First-principles data

Task: estimate the rev-vdW-DF2 result for GeSc4Te7 (space group P-3m1).
Answer: effective mass of electrons 0.60 m0

Q: What does rev-vdW-DF2 give for ordered ZrS0.5Se1.5 (space group No. 164) (P-3m1-type order, 25% pairs of dissimilar atoms) (remark: doubtful: the gap is so narrow that the bands may be inverted)?
A: The effective mass of electrons is 0.47 m0.

Q: What does PBEsol give for bridgmanite (MgSiO3) (space group Pnma) (+1.5% uniaxial strain along [100])?
A: The effective mass of electrons is 0.43 m0.

Task: estimate the LDA result for ordered Sn0.75Ge0.25O (space group No. 8) (at a pressure of 4 GPa).
Answer: effective mass of electrons 0.26 m0

Q: What does PBEsol+U give for LaTiAsO6 (space group No. 149)?
A: The effective mass of electrons is 0.75 m0.

Task: estimate the LDA result for ordered WS0.5Se1.5 (space group No. 31) (under biaxial strain of -2.25% in the (001) plane, other dimensions fixed) (remark: doubtful).
Answer: effective mass of electrons 0.38 m0

Q: What does r2SCAN give for YSiGeNbO8 (space group No. 119)?
A: The effective mass of electrons is 2.65 m0.

Q: What does PBEsol give for orthorhombic tridymite (SiO2) (space group No. 20) (under biaxial strain of +2% in the (001) plane, other dimensions fixed)?
A: The effective mass of electrons is 0.55 m0.
Experiment gives SiO2 (amorphous) an electron mass of 0.5 m_e (film, tunnelling effective mass, thermally grown thin oxide, Fowler-Nordheim tunnelling).

Q: What does PBEsol give for Cu2Cd3P10 (space group No. 160)?
A: The effective mass of electrons is 0.22 m0.

Q: What does PBEsol give for PbFCl-type CaFI?
A: The effective mass of electrons is 0.59 m0.

Q: What does PBE+D3(BJ) give for ordered AlAs0.25Sb0.75 (space group No. 121) (under biaxial strain of +2.4% in the (001) plane, other dimensions fixed)?
A: The effective mass of electrons is 0.10 m0.

Task: estimate the LDA result for ordered CsPbBr2.5I0.5 (space group No. 65).
Answer: effective mass of electrons 0.18 m0

Task: estimate the PBE result for SnSiO4 (space group Fmmm).
Answer: effective mass of electrons 0.53 m0

Q: What does revPBE give for a freestanding sheet of GeS?
A: The effective mass of electrons is 0.32 m0.

Q: What does PBEsol give for InGaAl2N4 (space group P-6m2) (at 8 GPa)?
A: The effective mass of electrons is 0.19 m0.

Q: What does PBEsol give for ordered Sc0.5Ga0.25Al0.25N (space group No. 44) (remark: doubtful)?
A: The effective mass of electrons is 0.26 m0.

Task: estimate the PBEsol result for Ge2Si (space group No. 156) (-0.75% [11-20] uniaxial strain) (remark: doubtful: the gap is so narrow that the bands may be inverted).
Answer: effective mass of electrons 0.29 m0

Task: estimate the r2SCAN result for NaBiS2 (space group No. 141) (+1% equibiaxial strain in (001)).
Answer: effective mass of electrons 0.16 m0

Task: estimate the PBE+D3 result for rhombohedral Al4C3 (under biaxial strain of +1.6% in the (0001) plane, other dimensions fixed) (remark: doubtful).
Answer: effective mass of electrons 0.34 m0

Q: What does LDA give for ordered SnSe0.75Te0.25 (space group No. 6)?
A: The effective mass of electrons is 0.20 m0.

Q: What does PBE give for ordered LiTa0.5Nb0.5O3 (space group No. 148) (shear strain of +3% between the [11-20] and [1-100] directions) (remark: doubtful)?
A: The effective mass of electrons is 0.62 m0.

Q: What does GFN1-xTB (tight binding) give for ordered MoS1.5Se0.25Te0.25 (space group No. 6) (remark: doubtful: it relaxed to a cell whose proportions differ from the given one's by over 8%)?
A: The effective mass of electrons is 0.85 m0.

Q: What does revTPSS give for TaSbO5 (space group No. 107)?
A: The effective mass of electrons is 0.95 m0.

Task: estimate the PBE result for Be3HgO4 (space group No. 38).
Answer: effective mass of electrons 0.40 m0

Task: estimate the PBEsol result for ordered In0.5Ga0.25Al0.25N (space group No. 160).
Answer: effective mass of electrons 0.07 m0

Task: estimate the rev-vdW-DF2 result for CdPbO2 (space group No. 99) (at a pressure of 3 GPa).
Answer: effective mass of electrons 0.61 m0

Q: What does GFN1-xTB (tight binding) give for TiSi6C7 (space group No. 160) (+1.5% equibiaxial strain in (0001))?
A: The effective mass of electrons is 1.63 m0.

Q: What does rVV10 give for In2BAl2N5 (space group No. 160)?
A: The effective mass of electrons is 0.16 m0.

Q: What does LAK give for ordered KSn0.5Ge0.5O2 (space group No. 5)?
A: The effective mass of electrons is 1.14 m0.

Q: What does PBEsol give for Zr3GeO8 (space group No. 47) (remark: doubtful)?
A: The effective mass of electrons is 0.98 m0.

Task: estimate the r2SCAN result for ordered SrHf0.5Zr0.5O3 (space group No. 87) (+1.6% equibiaxial strain in (001)).
Answer: effective mass of electrons 0.65 m0

Q: What does r2SCAN give for ordered Hf0.25Zr0.25Ti0.5O2 (space group No. 35) (-1% [100] uniaxial strain) (remark: doubtful)?
A: The effective mass of electrons is 4.07 m0.